First-principles data

Formula & Symmetry & Case & Method & Remark & Average electron effective mass [m0] \\
\hline
disodium disulfide & Cmce & +0.75% shear strain between [100] and [010] & r2SCAN & doubtful: it relaxed to a cell whose proportions differ from the given one's by over 8% & 0.64 \\
Ba$_2$SeH$_2$ & I4/mmm & +1.6% uniaxial strain along [100] & HSE06 & - & 0.46 \\
BiF$_4$ & P1 & - & r2SCAN+D3(BJ) & - & 0.86 \\
LiGeN & Pnma & - & HSE06 & - & 1.39 \\
Ba$_2$Bi$_2$O$_5$ & P2$_1$/c & at 4.5 GPa & SCAN & - & 0.56 \\
HfSn4Se10 & P-3m1 & -0.5% biaxial strain in the (0001) plane & LDA & - & 0.41 \\
Ge$_2$N$_2$O & Cmc2$_1$ & +2% uniaxial strain along [010] & mBJ & - & 0.38 \\
W$_2$HfS$_5$Te & Cm & - & rev-vdW-DF2 & doubtful: the gap is so narrow that the bands may be inverted & 1.40 \\
ZnSb2O6 & C2/m & at 5 GPa & HSE06 & - & 0.27 \\
C$_8$H$_5$BrN$_2$O$_6$ & P-1 & - & v2-sregTM & doubtful & 9.13 \\
Cs$_4$Rb$_4$ZnHgBi$_4$ & C2/m & at 1.5 GPa & HSE06 & - & 0.24 \\
MgVO$_3$ & Cmcm & - & LDA+U & doubtful & 2.24 \\